Calculations on niobium impurity atoms dissolved in tungsten semicarbide (P3̄1m, #162) (Δμi ≤ 0 and vacancy E_f ≥ 0 as the only bounds on the rich limits, no limits from other compounds) with RPBE on r²SCAN geometries (remark: the same calculation in r2SCAN missed its lab check) yield an activation energy for W-vacancy-mediated diffusion at equilibrium under W-rich conditions, referenced to the most stable site of 4.37 eV and an activation energy for W-vacancy-mediated diffusion at equilibrium under C-rich conditions, referenced to the most stable site of 4.32 eV.